DFT results

| crystal | case | functional | remark | reactive adsorption energy E$_{ads}$ vs. gas-phase adsorbate (more negative = stronger binding) [eV] |
|---|---|---|---|---|
| CF$_2$ adsorbed on Si(111)-(1×1)-H with monolayer H termination of the top Si atoms | coverage 0.87 per nm², reacted: CHF2 (with H from the surface, on Si) | HSE06-D3//r2SCAN+rVV10 | not checked against measurements; other products may be lower | -2.75 |
| AsH3 adsorbed on bare Ru(0001) | coverage 0.99 per nm², reacted: split into As (on Ru) and 3 × H (on Ru), 3 As-H bonds opened | r2SCAN+rVV10 | this method missed its lab check; other products may be lower | -4.65 |
| benzaldehyde adsorbed on amorphous SiO2 with 2.1 OSiMe3 and 2.1 OH per nm² | coverage 0.69 per nm², reacted: C8H9O (with CH3 from the surface, on Si) | rev-vdW-DF2//r2SCAN+rVV10 | not checked against measurements; one small patch, and a learned potential made the glass; the surface is metastable, as it has a lower form; other products may be lower | -1.70 |
| EtSH adsorbed on Mo(110), with half a layer of O in threefold hollows (2×1) | coverage 0.89 per nm², reacted: split into C2H5S (on Mo) and H (on Mo), 1 S-H bond opened | r2SCAN+rVV10 | not checked against measurements; other products may be lower | -2.38 |
| HI adsorbed on a bare anatase TiO$_2$(101) slab | coverage 0.86 per nm², reacted: split into I (on Ti) and H (on O), 1 I-H bond opened | ωB97M-V//r2SCAN+rVV10 | not checked against measurements; other products may be lower | -1.01 |
| H$_2$S on unterminated Ge(111)-(2×2) adatom/rest-atom surface | coverage 0.60 per nm², reacted: split into SH (on Ge) and H (on Ge), 1 S-H bond opened | rev-vdW-DF2//r2SCAN+rVV10 | the same calculation in r2SCAN+rVV10 missed its lab check; other products may be lower | -1.49 |
| Si$_2$Cl$_6$ on an amorphous HfO$_2$ film surface with [OH] = 6.7 nm⁻² | coverage 0.84 per nm², reacted: split into Si2Cl5 (on O) and Cl (unbound), 1 Si-Cl bond opened | rev-vdW-DF2//r2SCAN+rVV10 | not checked against measurements; one small patch, and a learned potential made the glass; other products may be lower | -1.93 |
| GaMe3 adsorbed on hydroxylated wurtzite ZnO(0001), with 5.6 bridging OH per nm² | coverage 0.92 per nm², reacted: split into GaC2H6 (on O) and CH3 (on Zn), 1 Ga-C bond opened | rev-vdW-DF2//r2SCAN+rVV10 | not checked against measurements; the slab has an unscreened polarization field; other products may be lower | -1.89 |